Within r²SCAN, Sr5GeAs2 (P-1) is found to have a formation energy per atom of -1.1 eV per atom. Ta3CN (No. 160) was studied in r²SCAN, where its formation energy per atom equals -0.8 eV per atom. Ca2Bi2O2Se3 (No. 12) was studied in r²SCAN, where its formation energy per atom equals -1.7 eV per atom. Within r²SCAN+U, manganese titanium oxide (MnTiO4) (No. 31) is found to have a formation energy per atom of -2.6 eV per atom.